Computed values

Compound & Symmetry & Case & Method & Remark & Result \\
\hline
quartz (SiO2) & No. 154 & Hf_Si-Na_i pair, charge 0, spin 1/2, about C1 symmetry, nucleus: O with 1 Si at 1.58 Å, 1 Hf at 2.01 Å and 1 Na at 2.12 Å, 2.01 Å from the atom with the most spin & HSE & this charge is never the stable one & a_iso(¹⁷O) -37.5 MHz; electron–nuclear dipolar coupling constant T for ¹⁷O (A∥ = A_iso + 2T) -2.45 MHz; eQV_zz/h at the ¹⁷O nucleus -3.48 MHz; η 0.12; Voronoi spin population of the atom 0.047 electrons; s contribution to the site's PAW-sphere spin magnetisation 0.004 electrons \\
tin-doped GaAs (F-43m) with a dopant concentration of 6.9×10²⁰ atoms/cm³ (3.12% of the arsenic replaced) & - & non-SOC calculation, ordered array of neutral impurities, host at its undoped r2SCAN lattice constants & LAK on r2SCAN geometries & not checked against measurements & E_V − E_F 0.182 eV; energy difference between the conduction band edge and the Fermi level (E_c − E_F) 1.398 eV \\
orthorhombic Sb2Se3 & No. 62 & O_i & r2SCAN+rVV10 & - & net atomic charge of O from Bader analysis, defect charge state +2 -1.13 e; net atomic charge of O from Bader analysis, defect charge state 0 -1.11 e; net atomic charge of O from Bader analysis, defect charge state -2 -1.28 e \\
amorphous GeSe with one added Rh atom & - & charge state q = 0, arithmetic mean over cells & r²SCAN & not checked against measurements; a learned potential made the glass; charge or spin leaves the guest in some cells & barrier for 10 Å migration out of its deepest site 2.01 eV \\
vacancy-compensated Sc-doped HfO2 in the antipolar Pbca structure, 6.25% Sc on cation sites, 1.56% V_O on O sites & - & Hf30Sc2O63 SQS supercell, one configuration, matched to the polar phase's (001) plane at -1% biaxial strain, own lowest-energy orientation & HSE06 on r2SCAN+rVV10 geometries & not checked against measurements & theoretical bandgap energy (counting any defect levels) 5.12 eV \\
reaction Ir(cod)Cp(g) + 33/2 O2(g) → Ir(s) + 13 CO2(g) + 3/2 H2(g) + 7 H2O(g) & - & cod: 1,5-cyclooctadiene & CCSD(T) with measured sublimation enthalpies & - & reaction enthalpy ΔH at T = 298 K -72.23 eV \\
bond-breaking step AlH(CH3)2I* → AlH(CH3)I* + CH3* on η2-CuAl(001) (b < c < a) terminated in Al/Cu & - & - & harmonic transition-state theory on r2SCAN+rVV10//rev-vdW-DF2 & the same calculation in rev-vdW-DF2 missed its lab check on barriers; the saddle is mainly another motion than the bond's breaking & log₁₀ of the forward rate constant k_f (s⁻¹) at 200 °C 3.6; log₁₀ of the forward rate constant k_f (s⁻¹) at 300 °C 5.0; log₁₀ of the forward rate constant k_f (s⁻¹) at 400 °C 6.0; log10 of the reverse rate coefficient in s⁻¹ per surface site at 300 °C, for unit coverages of the reacting species 1.4 \\
fluorinated m-HfO2(-111) (18.3 F/nm²) & - & one impact of a neutral 25 eV Ar atom, incident at 55° from the normal, on a line that passes 1.85 Å from F 1.2 Å above the top and 0.91 Å from F 0.9 Å above the top, slab at 0 K & r2SCAN molecular dynamics & not checked against measurements; the total energy wasn't well conserved; one trajectory, not a mean & reflected Ar kinetic energy 3.09 eV; scattered Ar energy normalized to its incident energy 12.3 % \\
a free-standing (100) film of 6 cation layers cut from α-PbO2-type (Pbcn) TiO2 & - & indexed on a 4.5 × 5.5 × 4.9 Å cell, with 1 H2O taken up on each face per 27 Å² cell & r2SCAN+rVV10 & not checked against measurements; sensitive to the arrangement of H; the k-mesh can miss a band edge & VBM depth below the mean vacuum level of the two faces 7.39 eV; electron affinity E_vac − E_C (avg. of both sides) 4.32 eV; theoretical bandgap energy (counting any surface states) 3.07 eV \\
amorphous phase of In-Ga-Zn-O with 2:1:3 cation stoichiometry & - & O atom (of a hydroxyl; neighbours Zn at 2.05 Å (which has 4 O), In at 2.16 Å (5 O), In at 2.51 Å (6 O); H at 0.988 Å; 0.99 Å from the defect) at two interstitial H from a split H2 (charge 0; as one H on metal and a hydroxyl; the metals nearest to either H are Zn at 1.7 Å, Zn at 1.8 Å, Zn at 2.2 Å, In at 2.6 Å and In at 2.8 Å) & r2SCAN ΔSCF & a learned potential made the glass & core-electron binding energy shift ΔCEBE of O 1s from the O mean in the defect-free film 1.51 eV \\
oxygen vacancy in low-density amorphous InGaZnO4 (5.24 g/cm³) & - & site-averaged value & HSE06 (relaxed in HSE06) & a learned potential made the glass; not checked against measurements; the RPA puts such levels lower in energy & (0/2+) transition level below the conduction band 0.21 eV; energy of the conduction band minimum relative to the (+2/0) transition level, after any downhill hop at each charge 0.11 eV \\
the product complex of the gas-phase ligand exchange Ti(N(CH3)2)2Cl2 + Al(CH3)3 → Ti(N(CH3)2)2(CH3)Cl + Al(CH3)2Cl & - & singlet & ωB97X-D3(BJ) & - & molar entropy at 298 K and 1 bar referenced to the isolated reactants -212.4 J/(mol K); r(N–Al) for the extra bond linking the two reactants 1.95 Å; Mayer bond order of the additional N–Al bond between the two reactants 0.56; sum of Hirshfeld charges on the atoms of the first reactant 0.10 e \\
formation of SiH3SiHSiH3* and H* from Si3H8* on the Co/Si-terminated CoSi(100) slab at an initial coverage of 13.7 Si* per nm² & - & simulation cell of 1.17 nm² in the surface plane & harmonic transition-state theory on RPBE//rev-vdW-DF2 & the reactant is unbound in this method, so this means little & log₁₀ of the forward rate constant k_f (s⁻¹) at 200 °C 7.0; log₁₀ of the forward rate constant k_f (s⁻¹) at 300 °C 7.9; log₁₀ of the forward rate constant k_f (s⁻¹) at 400 °C 8.6 \\
TiSi & No. 62 & Ca_Ti, chemical-potential range limited by precipitation of the pure elements or by vacancies forming spontaneously, without other compounds as competing phases & r²SCAN & not checked against measurements & solution energy of Ca under Ti-rich conditions, relative to bulk Ca 2.50 eV; solution energy of Ca under Si-rich conditions, relative to bulk Ca 0.89 eV \\
Li-Ta co-doped h-BN-like AlN (16.7% Li, 16.7% Ta of cation sites), constrained to be planar & - & fully relaxed Al32Li8Ta8N48 supercell, one special quasi-random structure & LDA & not checked against measurements & cell length a 3.345 Å; unit-cell dimension along the c axis 4.206 Å \\
Ru(0001) surface with a monolayer of hydrogen adsorbed at fcc hollow sites & - & Al atom (in a molecule with no bond to the surface; bonded to O and 2 C) of intact adsorbed AlMe2(OiPr), adsorbate coverage of 0.99 per nm² & PBEsol ΔSCF on r2SCAN+rVV10 geometries & not checked against measurements; at best metastable, as a reacted form is lower; a charge-transfer final state, so the main line may lie higher & core-level Al 2p3/2 binding-energy shift (relative to Al bonded to O and 2 C in gaseous AlMe2(OiPr), after adding the adsorbate-free surface's work function) -1.55 eV \\
gas-phase formation of YHCl2 and Al(CH3)2Cl from YCl3 and AlH(CH3)2 via ligand exchange & - & - & collision-limit rate theory on CCSD(T)//ωB97X-D3(BJ) & not checked against measurements; no saddle was found, and the real rate may be far lower; the pair may be trapped as a complex & common logarithm of an upper bound on the second-order rate coefficient in cm³ molecule⁻¹ s⁻¹ at 100 °C in the infinite-pressure limit -17.4; common logarithm of an upper bound on the second-order rate coefficient in cm³ molecule⁻¹ s⁻¹ at 200 °C in the infinite-pressure limit -15.5; common logarithm of an upper bound on the second-order rate coefficient in cm³ molecule⁻¹ s⁻¹ at 300 °C in the infinite-pressure limit -14.2; common logarithm of an upper bound on the second-order rate coefficient in cm³ molecule⁻¹ s⁻¹ at 400 °C in the infinite-pressure limit -13.3 \\
Ge(111), with one H on each top Ge atom & - & etch step (*Ge)3GeCl + Cl(g) → (*Ge)2GeCl2 + *Ge• (Cl• breaking the Ge-Ge back bond), 1.25 nm² cell & HSE06-D3(BJ)//r2SCAN+rVV10 & not checked against measurements; its electronic state is in doubt; without the halogen atom's spin-orbit coupling & reaction energy from the separated reactants to the product, at the best site found -1.15 eV \\
the reaction Ru(acac)2(CO)2* → Ru(CH3C(O)CHC(CH2)O)(acac)(CO)2* + H* on Al/Ru-terminated RuAl(110) & - & acac: acetylacetonate & RPBE//rev-vdW-DF2 & - & saddle-point energy with respect to the gaseous reactant 0.31 eV \\
MgZnO2 (Pmc21) with Nb on 3.12% of the Zn sites (6.6×10²⁰ cm⁻³) & - & ordered alloy, periodic array of neutral dopants, at the undoped r2SCAN lattice, no spin-orbit coupling & r²SCAN & not checked against measurements & ratio of doped to pristine band group velocity at the Fermi level, with supercell folding corrected for 0.98; unfolded spectral weight at the Fermi wave vector k_F 97 %; proportion of the band's wavefunction weight on Nb sites at E = E_F 1.3 %; host band weight on the substitution site before doping (at the Fermi surface) 1.0 % \\
amorphous oxide of Ga and Zn in the atomic ratio 5:1 & - & H atom (neighbours Ga at 1.55 Å (which has 4 O); nearest O at 2.67 and 2.69 Å) at interstitial H (charge -1; as H on metal; nearest metals Ga at 1.6 Å, Ga at 2.7 Å, Ga at 3.2 Å, Ga at 3.2 Å and Zn at 3.4 Å) & HSE06 on r2SCAN geometries & such values missed their lab check, which had only other elements; a learned potential made the glass; usually not the lowest form at this charge; includes a lasting rearrangement of the glass & C_Q (e²qQ/h) of ²H 0.077 MHz; quadrupole asymmetry parameter η 0.07 \\
a-CaMgSi2O6 & - & reaction Ca-O + H2 → Ca-H + H-O of one molecule with one Ca-O bond, one Ca–O bond (2.31 Å, chosen for a low saddle-point energy), Ca under attack 6-fold coordinated by O, leaving O shared by 1 Si and 2 Ca at 108° and 132° to the bond & PBE0-D3(BJ) on r2SCAN+rVV10 geometries & the same calculation in r2SCAN+rVV10 missed its lab check on reaction energies; a learned potential made the glass; other bonds change too; the search is unsure in glasses with a metal; the attacked bond doesn't fully break & reaction energy ΔE referenced to the isolated molecule and the bare glass, negative if favorable 0.69 eV \\
Mg and Zr co-doped wurtzite AlN (16.7% and 16.7% of cation sites, respectively) & - & (0001) film, +3% biaxial strain, Al32Mg8Zr8N48 SQS cell, homogeneous polarization switching via the h-BN-like structure & r²SCAN & not checked against measurements & ferroelectric switching barrier 99.9 meV per formula unit; end-point energy difference of the switching path (final minus initial) at fixed dopant arrangement -5.7 meV per formula unit; half the switched polarization along c 95.3 μC cm⁻² \\
amorphous oxide of In and Zn in the atomic ratio 1:2 & - & O atom (bonded to 2 In and 2 Zn; 3.18 Å from the defect) at an O vacancy (charge +2; the missing O was bonded to 2 In and 2 Zn; nearest metals Zn at 2.1 Å, Zn at 2.3 Å, In at 2.4 Å, In at 2.4 Å and Zn at 2.8 Å) & r²SCAN & not checked against measurements; a learned potential made the glass; includes a lasting rearrangement of the glass; without the cell's charged background, about 0.2 eV higher per unit of positive charge; with the core hole its sign may differ & O 1s binding energy shift in the initial-state approximation, relative to the O mean in the pristine film 0.13 eV; initial-state O 1s core-level binding energy shift relative to the same atom in the defect-free structure 0.18 eV \\